PBE gives InGaAlAs3 [P3m1] an average volume per atom of 26 Å^3/atom.

PBEsol gives PbZnSSe [P4/mmm] an average volume per atom of 22 Å^3/atom.

PBE predicts that Sn3Ge4Si3 [Cm] (+0.8% (100) biaxial strain) has an average volume per atom of 26 Å^3/atom.

PBEsol gives CaZnO2 [P3m1] (-2% (0001) biaxial strain) an average volume per atom of 11 Å^3/atom.